Calculated properties

Q: What does HSE give for a defect pair of a C atom occupying an O lattice site and a Ti atom occupying a Zr lattice site (C_O–Ti_Zr) in baddeleyite (ZrO2) (charge -1, spin 1/2, on the O site with 4 Zr at a mean 2.21 Å, about C1 symmetry, nucleus: C with 1 Ti at 1.99 Å and 3 Zr at 2.26 to 2.35 Å, part of the defect and with the most spin) (remark: this charge is never the stable one)?
A: The principal ¹³C hyperfine coupling constant of smallest magnitude is -21.7 MHz, the A(¹³C) principal value (second largest in magnitude) is -23.2 MHz, the largest-magnitude principal value of the ¹³C hyperfine tensor is 148 MHz and the core-polarization correction to the ¹³C Fermi-contact hyperfine coupling is -69.4 MHz.

Task: estimate the HSE result for Be on B's site next to C on B's site in h-BN [P63/mmc] (at the measured lattice, charge -1, spin 1/2, about Cs symmetry, nucleus: C with 3 N at 1.36 to 1.42 Å, part of the defect and with the most spin).
Answer: principal ¹³C hyperfine coupling constant of smallest magnitude 11.9 MHz, A(¹³C) principal value (second largest in magnitude) 12.0 MHz, largest-magnitude principal value of the ¹³C hyperfine tensor 201 MHz and core-polarization correction to the ¹³C Fermi-contact hyperfine coupling -77.8 MHz

Q: What does HSE give for a defect pair of a C atom occupying an O lattice site and a S atom occupying an O lattice site (C_O–S_O) in alpha-quartz SiO2 (charge +1, spin 1/2, about C1 symmetry, nucleus: C with 1 S at 1.76 Å and 2 Si at 1.86 Å, part of the defect and with the most spin)?
A: The principal ¹³C hyperfine coupling constant of smallest magnitude is 13.9 MHz, the A(¹³C) principal value (second largest in magnitude) is 14.3 MHz, the largest-magnitude principal value of the ¹³C hyperfine tensor is 218 MHz and the core-polarization correction to the ¹³C Fermi-contact hyperfine coupling is -79.2 MHz.

Task: estimate the HSE result for S on C's site next to vanadium (V, which isn't a vacancy) on Si's site in 4H-SiC [P63mc] (4H polytype, charge +2, spin 1/2, on the quasi-cubic site of C and the quasi-cubic site of Si, about Cs symmetry, nucleus: C with 3 Si at 1.87 to 1.92 Å and 1 V at 1.88 Å, 1.88 Å from the atom with the most spin).
Answer: principal ¹³C hyperfine coupling constant of smallest magnitude -15.9 MHz, A(¹³C) principal value (second largest in magnitude) -16.1 MHz, largest-magnitude principal value of the ¹³C hyperfine tensor -23.5 MHz and core-polarization correction to the ¹³C Fermi-contact hyperfine coupling 7.33 MHz